Computed values

amorphous phase of In-Ga-Zn-O with 1:1:2 cation stoichiometry, O atom (bonded to 1 In, 1 Ga and 2 Zn at 1.87 to 2.30 Å), undefected host, quenched structure no. 7 by r2SCAN with semicore states (remark: such values missed their lab check; a learned potential made the glass) -> C_Q(¹⁷O) -3.19 MHz
interstitial O near the interfaces of the Si(001)/SiO$_{2}$/ZrO$_{2}$ stack, 0.9 Å into the amorphous SiO2 from interface 1, the upper (001) face of Si against SiO2, bonded to 2 Si at charge +1, bonded to 2 Si at charge -2, Fermi level at the VBM of Si, against O2 molecules by DFT-r2SCAN (remark: one site in one model; the defect moves or rebonds away from this site; not converged with the cell's size; its depth differs with its charge; not checked against measurements) -> formation energy, charge state -2 -2.53 eV
thermal ALD, film: NiAl, starting surface: NiAl(110), mixed Al/Ni termination, pulse sequence: Ni(CO)4, AlCl3, H2, doses: 10 Pa for 2 s then 100 Pa for 10 s then 100 Pa for 10 s, with 5 s purges by a mean-field microkinetic model on RPBE//rev-vdW-DF2 (worse than guessing on published processes) (remark: this model missed its lab check; growth from the precursor alone may be false; the model has no sink for the precursor's carbon, so any that stays limits growth; unlimited, CVD-like growth from an endless supply of gas, off the film's composition) -> net growth per cycle (GPC) of Ni at 100 °C 52 atoms/nm², net growth per cycle (GPC) of Ni at 200 °C 4600 atoms/nm², net growth per cycle (GPC) of Ni at 300 °C 6400 atoms/nm²
θ-phase TaN(0001) with one monolayer of NH occupying the lattice sites of the next N layer, reaction N-TaCl4* + H → N-TaCl3* + HCl (ligand's removal by a hydrogen atom; following N-H* + TaCl5 → N-TaCl4* + HCl; the grafted Ta is bonded to one N of the surface), 0.89 nm² surface cell by r2SCAN+rVV10 (remark: not checked against measurements; a structure isn't fully relaxed; its electronic state is in doubt; other bonds change too) -> backward barrier from the adsorbed products 3.09 eV
bare Ir(111), recoil ejection of Ir from the surface, kick along the outward normal to the Ir atom, which has 9 Ir-Ir bonds to the surface and is outermost, 0.76 nm² cell at 0 K by DFT-r2SCAN -> mean Ir-Ir anchoring bond length, pre-kick 2.70 Å, Bader charge on the kicked Ir atom before the kick -0.06 e, average QTAIM charge of the Ir atoms directly bonded to it before the impulse -0.02 e
amorphous In-Zn oxide (In:Zn = 5:1), In atom (bonded to 5 O; 2.74 Å from the defect) at an O vacancy holding two H (charge +2; as one H on metal and a hydroxyl; the missing O was bonded to 3 In; nearest metals In at 2.0 Å, In at 2.1 Å, In at 2.3 Å, Zn at 3.4 Å and In at 3.6 Å) by DFT-r2SCAN (remark: not checked against measurements; a learned potential made the glass; without the cell's charged background, about 0.2 eV higher per unit of positive charge; with the core hole its sign may differ) -> initial-state In 1s core-level shift (CLS) from the mean In binding energy in the defect-free film -0.10 eV, initial-state In 1s core-level binding energy shift relative to the same atom in the defect-free structure 0.10 eV
non-crystalline Ga-Zn oxide of metal composition Ga:Zn = 1:1, O atom (bonded to 1 Ga and 2 Zn; 3.48 Å from the defect) at an O vacancy with one H 4.0 Å away (charge -1; as H on metal; the missing O was bonded to 2 Ga and 2 Zn; the metals nearest to the vacant site are Ga at 1.3 Å, Zn at 1.8 Å, Zn at 2.1 Å, Zn at 3.2 Å and Zn at 3.4 Å) by HSE06 on r2SCAN geometries (remark: such values missed their lab check; a learned potential made the glass; metals trap two of the electrons) -> C_Q(¹⁷O) 4.43 MHz
amorphous Ga-Zn oxide (Ga:Zn = 2:1), O atom (bonded to 1 Ga and 3 Zn at 1.91 to 2.02 Å), defect-free, quenched sample 4 by r2SCAN with semicore states (remark: such values missed their lab check; a learned potential made the glass) -> C_Q(¹⁷O) 2.46 MHz
gas-phase dissociative electron attachment e⁻ + BMe2(CH2Ph) → BMe(CH2Ph)⁻ + CH3 by PBE0-D3(BJ)//ωB97X-D3(BJ) (remark: not checked against measurements) -> thermodynamic threshold (T = 0 K) 4.18 eV
non-crystalline In-Ga oxide of metal composition In:Ga = 1:5, Ga atom (bonded to 5 O; 2.40 Å from the defect) at interstitial H (charge +1; as a hydroxyl; nearest metals Ga at 2.4 Å, Ga at 2.5 Å, Ga at 2.7 Å, Ga at 2.7 Å and In at 3.5 Å) by HSE06 on r2SCAN geometries (remark: such values missed their lab check; a learned potential made the glass; includes a lasting rearrangement of the glass) -> ⁷¹Ga NMR quadrupolar coupling parameter C_Q -15.7 MHz
gaseous BMe2(AsH3), name: (arsine)dimethylboron by G0W0@ωB97X-D3(BJ)//ωB97X-D3(BJ) (remark: not checked against measurements) -> BE of occupied level 13 (levels counted from the highest, degeneracies grouped) 21.4 eV, BE of occupied level 14 (levels counted from the highest, degeneracies grouped) 21.5 eV, BE of occupied level 15 (levels counted from the highest, degeneracies grouped) 21.6 eV, BE of occupied level 16 (levels counted from the highest, degeneracies grouped) 22.5 eV
one N atom on free-standing monolayer h-BN with a six-atom hole (one ring) whose 6 rim atoms each carry one H by r2SCAN+rVV10 (remark: not checked against measurements) -> further energy gain over its best ordinary site (at a site where it displaces an atom of the sheet, at coarser settings) 3.08 eV
Ge(100)-(2×1), with one H on each dimer atom, etch step (*Ge)2(*GeH)GeF + HF(g) + H2O(g) → (*Ge)2GeF2 + *GeH2 + H2O(g) (HF breaking the Ge-Ge dimer bond, with H2O as the proton's relay), 1.28 nm² cell by HSE06-D3(BJ)//r2SCAN+rVV10 with a ωB97M-V cluster correction (remark: not checked against measurements) -> coadsorption energy E$_{coads}$ of both reactant molecules (negative = bound) -0.94 eV
amorphous Ta2O5 with 4.7 OH per nm², reaction O-H* + O-Ti(OiPr)3* → (O)2Ti(OiPr)2* + iPrOH (later ligand exchange; following O-H* + Ti(OiPr)4 → O-Ti(OiPr)3* + iPrOH; the grafted Ti is bonded to two O and one OH of the surface), 1.27 nm² cell by r2SCAN+rVV10 (remark: this method missed its lab check on barriers; one patch of a glass that a learned potential made) -> activation barrier from the start of the path 0.19 eV, backward barrier from the adsorbed products 0.14 eV
amorphous Ga-Zn oxide (Ga:Zn = 5:1), O vacancy with one H 2.2 Å away (charge 0; as H on metal; the missing O was bonded to 2 Ga and 1 Zn; the metals nearest to the vacant site are Ga at 1.8 Å, Ga at 2.0 Å, Zn at 2.4 Å, Ga at 3.1 Å and Ga at 3.1 Å) by DFT-HSE06 (remark: not checked against measurements; a learned potential made the glass) -> energy relative to the average of the two neighboring charge states (positive if this form is never stable) 1.29 eV
Si2N2O (space group Cmc21), vanadium (V, which isn't a vacancy) on Si's site, charge -1, spin 1, about C1 symmetry, nucleus: Si with 1 O at 1.63 Å and 3 N at 1.67 to 1.74 Å, 3.02 Å from the atom with the most spin by DD-PBE0 on HSE06 geometries -> net unpaired spin inside the atomic Voronoi polyhedron 0.005 electrons